First-principles data

Within r²SCAN+D4, a sheet of Sb4Se3Te3 [C2/m] (1 layer) is found to have a calculated band gap Eg of 0.78 eV. When bulk Sb2Se1.5Te1.5 (alloy) is measured, the optical gap is 0.09 eV (optical properties).
Within MACE-MPA-0 (machine-learned potential), TaSc₂LuO₇ [No. 20] is found to have a polycrystalline shear wave velocity of 3.568 km s⁻¹ and a θD from elastic constants of 515.8 K.
Within LDA, a neutral S monovacancy (site 1 of 2) in Mo₂S₂SeTe [No. 156] (24-site supercell) is found to have a net magnetic moment of the simulation cell (spin only) of 0.000 μ_B and a maximum local spin moment of 0.000 μ_B.
Within GGA-PBEsol, Ga₄In₃AlSb₈ [No. 8] is found to have an E_mix (ref. InGaSb₂ and AlGaSb₂, both Cm) of 3.840 meV per atom.
Within GGA-PBEsol, the (110) surface of L10 NiFe [P4/mmm] (8.7 Å film) is found to have a magnetic moment of 1.68 Bohr magnetons per atom.
Within GGA-PBEsol, substitutional S on the N site in LiH₂N [No. 5] (1/8 substitution) is found to have a net magnetic moment of the simulation cell (spin only) of 1 μ_B and a maximum local spin moment of 0.232 μ_B.
Within LDA, a (110)-oriented surface of cubic AlN [No. 216] (d_slab = 6.2 Å) (remark: doubtful: it includes the strain energy of another functional's geometry) is found to have a γ_surf of 2.60 J/m2.
Cd2MgZnS3Te [Pm] was studied in GGA-PBEsol (remark: doubtful), where its mean high-frequency relative permittivity equals 6.213 and its direction-averaged n(0) equals 2.493.
Within GGA-PBE, Hg₃SI [No. 221] is found to have a formation energy per atom of 0.01 eV per atom.
A (112̄0)-oriented surface of Al₂GaSbAs₂ [No. 156] (d_slab = 8.4 Å) was studied in PET-MAD-S 1.6 (machine-learned potential), where its γ_surf equals 0.66 J/m2.
A (100)-oriented surface of SnCuAg₂ [No. 31] (d_slab = 4.6 Å) was studied in optB88-vdW, where its vacuum work function equals 4.50 eV.
Within GGA-PBEsol, neutral Pd on the Fe site in PdFeSi₄ [No. 166] (24-site supercell) is found to have an electronic density of states near the Fermi level (within about 0.4 eV) of 0.321 states/eV per atom.
Within r²SCAN, a (100)-oriented surface of GeSi₃ [No. 31] (7.8 Å thick hydrogen-passivated film) is found to have a slab thickness between the outermost non-H nuclei of 5.798 Å and a d_min (non-H atoms only) of 2.339 Å.
Within PBE0@PBE, a (100)-oriented film of Na₂CsBO₃ (thickness ≈ 9 Å, S substituted for the outermost O) is found to have an E_vac − E_VBM of 4.77 eV.
Within LDA, a sheet of Ge2SeS is found to have an E_vac − E_CBM of 3.52 eV.
A 2D sheet of CuSnO₂ [No. 99] (1-layer) was studied in revPBE+D3(BJ) (remark: doubtful), where its electronic density of states near the Fermi level (within about 0.2 eV) equals 0.237 states/eV per atom.
The (010) surface of PtAu3 [C2/m] (5.7 Å film) was studied in GGA-PBEsol, where its vacuum work function equals 5.24 eV.
A neutral Sc monovacancy (site 1 of 2) in GaInSc₂O₆ [No. 146] (40 atoms per supercell, pure elements as reference) was studied in GGA-PBEsol, where its formation energy equals 13.57 eV.
Within LAK, Al₃In₃Au₂Co₂ [No. 6] is found to have an electronic density of states near the Fermi level (within about 0.4 eV) of 0.323 states/eV per atom.
Within revPBE, the (001) surface of Au [Im-3m] (14.9 Å film) (remark: doubtful: it includes the strain energy of another functional's geometry) is found to have a γ_surf of 0.82 J/m2. Experiment gives Au (Fm-3m) a mean surface energy of 1.4 J/m² (solid-vapor).
Substitutional Al on the Sn site (9-fold site) in monoclinic ferroelectric SnPS₃ (25% Al doping) was studied in r²SCAN+rVV10, where its net magnetic moment of the simulation cell (spin only) equals 1 μ_B and its maximum local spin moment equals 0.256 μ_B.
Within GGA-PBE, a neutral Mg monovacancy in Mg₂Li₃ [No. 2] (35-site supercell) is found to have an average outward displacement of the defect's nearest neighbors of -0.079 Å and a displacement d_max of the most displaced host atom of 0.620 Å.
Within r²SCAN+rVV10, a sheet of BN [P-6m2] (4 layers) is found to have a cleavage energy Ecl of 0.41 J/m2.
Within GGA-PBEsol, a (010)-oriented surface of NaNO₂ [No. 44] (d_slab = 8.1 Å) is found to have a γ_surf of 0.35 J/m2.